First-principles data

compound  case  method  remark  result
amorphous InGaZnO4  O atom (bonded to 1 In and 2 Ga; 2.86 Å from the defect) at interstitial H (charge -1; as H on metal; nearest metals Ga at 1.7 Å, Zn at 1.8 Å, Ga at 2.9 Å, Zn at 2.9 Å and Ga at 3.2 Å)  LAK on r2SCAN geometries  such values missed their lab check; a learned potential made the glass; usually not the lowest form at this charge  electric quadrupole coupling constant C_Q of the O-17 nucleus 4.76 MHz
amorphous multicomponent oxide with In, Ga and Zn cations in a mole ratio of 2:2:1  O atom (bonded to 1 In, 1 Ga and 1 Zn; 3.50 Å from the defect) at interstitial H (charge -1; as a hydroxyl; nearest metals Ga at 2.4 Å, Zn at 2.6 Å, Zn at 2.6 Å, In at 2.8 Å and Ga at 2.9 Å)  DFT-r2SCAN  such values missed their lab check; a learned potential made the glass; it may ionize in a larger cell; metals trap two of the electrons, and in HSE06 such forms are almost never as stable as charge +1  electric quadrupole coupling constant C_Q of the O-17 nucleus 5.07 MHz; EFG tensor asymmetry 0.34
amorphous In-Ga-Zn oxide (In:Ga:Zn = 2:1:1)  O atom (bonded to 2 In, 1 Ga and 1 Zn at 1.94 to 2.25 Å), defect-free, quenched sample 6  r2SCAN with semicore states  such values missed their lab check; a learned potential made the glass; the sign means little, as η is near 1  electric quadrupole coupling constant C_Q of the O-17 nucleus 1.98 MHz
amorphous multicomponent oxide with In, Ga and Zn cations in a mole ratio of 3:2:1  O atom (bonded to 1 In, 1 Ga and 1 Zn; 3.66 Å from the defect) at interstitial H (charge +1; as a hydroxyl; nearest metals Ga at 2.4 Å, In at 2.6 Å, In at 2.9 Å, In at 2.9 Å and In at 3.1 Å)  LAK on r2SCAN geometries  such values missed their lab check; a learned potential made the glass; includes a lasting rearrangement of the glass  electric quadrupole coupling constant C_Q of the O-17 nucleus 4.93 MHz
amorphous In-Ga-Zn oxide (In:Ga:Zn = 1:1:4)  O atom (bonded to 1 In and 3 Zn; 3.88 Å from the defect) at interstitial H (charge +1; as a hydroxyl; nearest metals Ga at 2.5 Å, Zn at 2.5 Å, Zn at 2.6 Å, Zn at 2.7 Å and In at 2.8 Å)  LAK on r2SCAN geometries  such values missed their lab check; a learned potential made the glass  electric quadrupole coupling constant C_Q of the O-17 nucleus 2.72 MHz
amorphous multicomponent oxide with In, Ga and Zn cations in a mole ratio of 4:2:3  O atom (bonded to 2 In and 1 Zn; 3.03 Å from the defect) at an O vacancy (charge 0; the missing O was bonded to 1 In, 1 Ga and 1 Zn; nearest metals Ga at 1.6 Å, Zn at 1.7 Å, In at 2.3 Å, In at 3.0 Å and Zn at 3.1 Å)  DFT-r2SCAN  such values missed their lab check; a learned potential made the glass  electric quadrupole coupling constant C_Q of the O-17 nucleus 5.16 MHz; EFG tensor asymmetry 0.32
Ga₂O₃ with an amorphous structure  O atom (bonded to 3 Ga; 3.62 Å from the defect) at interstitial H (charge -1; as a hydroxyl; nearest metals Ga at 2.4 Å, Ga at 2.4 Å, Ga at 2.8 Å, Ga at 3.0 Å and Ga at 3.3 Å)  DFT-r2SCAN  such values missed their lab check; a learned potential made the glass; metals trap two of the electrons, and in HSE06 such forms are almost never as stable as charge +1; includes a lasting rearrangement of the glass  electric quadrupole coupling constant C_Q of the O-17 nucleus 5.68 MHz; EFG tensor asymmetry 0.39
amorphous multicomponent oxide with In, Ga and Zn cations in a mole ratio of 1:2:1  O atom (bonded to 1 Ga and 2 Zn; 3.86 Å from the defect) at interstitial H (charge +1; as a hydroxyl; nearest metals Zn at 2.3 Å, Ga at 2.5 Å, In at 2.7 Å, Zn at 2.8 Å and Ga at 3.0 Å)  LAK on r2SCAN geometries  such values missed their lab check; a learned potential made the glass; includes a lasting rearrangement of the glass  electric quadrupole coupling constant C_Q of the O-17 nucleus 5.19 MHz
amorphous In-Ga-Zn oxide (In:Ga:Zn = 3:1:2)  O atom (bonded to 3 In and 1 Zn at 2.10 to 2.21 Å), defect-free, quenched sample 6  DFT-r2SCAN  such values missed their lab check; a learned potential made the glass  electric quadrupole coupling constant C_Q of the O-17 nucleus -2.20 MHz; EFG tensor asymmetry 0.88
amorphous In-Ga-Zn oxide (In:Ga:Zn = 2:1:2)  O atom (neighbours Ga at 1.79 Å (which has 4 O), In at 2.09 Å (5 O), In at 2.13 Å (5 O); 2.31 Å from the defect) at an O vacancy holding one H (charge +1; as H on metal; the missing O was bonded to 2 In, 1 Ga and 1 Zn; nearest metals Zn at 1.9 Å, In at 2.2 Å, Ga at 2.4 Å, In at 2.6 Å and Zn at 3.1 Å)  HSE06 on r2SCAN geometries  such values missed their lab check; a learned potential made the glass  electric quadrupole coupling constant C_Q of the O-17 nucleus 4.97 MHz; EFG tensor asymmetry 0.47